PBEsol on HSE06 geometries gives Sr on Hf's site next to a vacancy of O in HfO2 (space group Pca21) (charge +1, spin 1/2, on the O site with 3 Hf at a mean 2.10 Å, about C1 symmetry, nucleus: Sr with 7 O at 2.30 to 2.72 Å, part of the defect, 2.67 Å from the atom with the most spin) (remark: this charge is never the stable one; the electron may be partly the host's own) a CQ(⁸⁷Sr) of -117 MHz and a N↑ − N↓ in the atom's Voronoi cell of 0.008 electrons.